{"compound": "Ca₃O₈V₂", "space_group": "C2/m, No. 12", "system": "Ca-site Pb (Pb_Ca) (site 2 of 2), sublattice concentration 1/12", "method": "r²SCAN", "ΔE_sub [eV]": 4.54}
{"compound": "MgPtCu4", "space_group": "F-43m", "system": "In substituting for Mg, 1 in 4", "method": "HSE06", "remark": "doubtful", "ΔE_sub [eV]": 0.54}
{"compound": "I₃Sc", "system": "Sc-site Y (Y_Sc) in a sheet, sublattice concentration 1/8", "method": "r²SCAN", "ΔE_sub [eV]": -0.76}
{"compound": "trigonal silver fulminate (AgCNO)", "space_group": "R-3, No. 148", "system": "Ag-site Cu (Cu_Ag), sublattice concentration 1/6", "method": "LDA", "remark": "doubtful: it includes the strain energy of another functional's geometry", "ΔE_sub [eV]": -0.40}
{"compound": "Ni₃Sc₂Zn", "space_group": "P6₃/mmc, No. 194", "system": "Sc-site Ti (Ti_Sc), sublattice concentration 1/12", "method": "LDA", "remark": "doubtful: it includes the strain energy of another functional's geometry", "ΔE_sub [eV]": 0.63}
{"compound": "Nb₃S₄", "space_group": "P6₃/m, No. 176", "system": "Nb-site Ni (Ni_Nb), sublattice concentration 1/12", "method": "HSE06", "remark": "doubtful: it includes the strain energy of another functional's geometry", "ΔE_sub [eV]": 2.23}
{"compound": "TiPd2", "space_group": "I4/mmm", "system": "In substituting for Ti, 1 in 9", "method": "PBEsol", "ΔE_sub [eV]": 0.63}
{"compound": "B₄C", "space_group": "Cm, No. 8", "system": "C-site As (As_C) (site 1 of 3), sublattice concentration 1/12", "method": "vdW-DF-cx", "remark": "doubtful: it includes the strain energy of another functional's geometry", "ΔE_sub [eV]": 4.05}
{"compound": "Ba5Ta4O15", "space_group": "P-3m1", "system": "P substituting for O (site 1 of 3), 1 in 15", "method": "MACE-MPA-0 (machine-learned potential)", "ΔE_sub [eV]": 5.82}
{"compound": "BC8 Si", "system": "substitutional Ir impurity (Ir_Si), sublattice concentration 1/64", "method": "PBEsol", "remark": "doubtful", "ΔE_sub [eV]": -0.50}
{"compound": "AlAsIn₅N₅", "space_group": "P1, No. 1", "system": "In-site Ga (Ga_In) (site 3 of 5), sublattice concentration 1/10", "method": "LDA", "remark": "doubtful: it includes the strain energy of another functional's geometry", "ΔE_sub [eV]": -0.23}
{"compound": "Ag₂Ca₄GaIn", "space_group": "R-3m, No. 166", "system": "Ga-site Zn (Zn_Ga), sublattice concentration 1/4", "method": "HSE06", "ΔE_sub [eV]": 0.43}